With HSE06 ΔSCF on r2SCAN geometries, we obtain for an In atom (neighbours O at 2.09, 2.13, 2.14, 2.16, 2.28 and 2.60 Å; nearest metal In at 3.23 Å) in amorphous In2O3 (defect-free, quenched sample 4) (remark: not checked against measurements; a learned potential made the glass) an In 3d core-level binding energy shift relative to the In average in the defect-free film of 0.14 eV.
Calculations on the nearest metal to an H on metal at an O vacancy holding one H (charge -1; with two electrons trapped on metals) in low-density amorphous InGaZnO4 (4.75 g/cm³) with r2SCAN ΔSCF (remark: not checked against measurements; a learned potential made the glass; without the cell's charged background, about 0.2 eV higher per unit of positive charge; some sites may ionize in a larger cell; some sites aren't minima in HSE06; most sites are probably less stable than at charge +1) yield a mean In 3d core-level binding-energy shift over 4 In sites (relative to the In mean in the defect-free film) of 0.08 eV, a minimum In 3d core-level binding-energy shift over 4 In sites (relative to the In mean in the defect-free film) of -0.39 eV and an Eb(In 3d, highest of 4 In sites) − Eb(In 3d, defect-free film mean) of 0.35 eV.
Calculations on an In atom (neighbours O at 2.14, 2.16, 2.16, 2.27 and 2.34 Å; H at 1.99 Å; nearest metal Ga at 3.12 Å; 1.99 Å from the defect) at an O vacancy holding one H (charge +1; as H on metal; the missing O was bonded to 3 In; nearest metals In at 2.1 Å, In at 2.2 Å, In at 2.4 Å, In at 3.1 Å and In at 3.2 Å) in a-InGaZnO (In:Ga:Zn = 4:2:3) with LAK ΔSCF on r2SCAN geometries (remark: not checked against measurements; a learned potential made the glass; without the cell's charged background, about 0.2 eV higher per unit of positive charge) yield an In 3d core-level binding energy shift relative to the In average in the defect-free film of 0.27 eV.
With r2SCAN ΔSCF, we obtain for an In atom (neighbours O at 2.05, 2.12, 2.16, 2.18 and 2.23 Å; nearest metal Ga at 2.99 Å) in amorphous ternary oxide containing indium and gallium in a mole ratio of 3 to 1 (defect-free, quenched sample 1) (remark: not checked against measurements; a learned potential made the glass) an In 3d core-level binding energy shift relative to the In average in the defect-free film of 0.16 eV.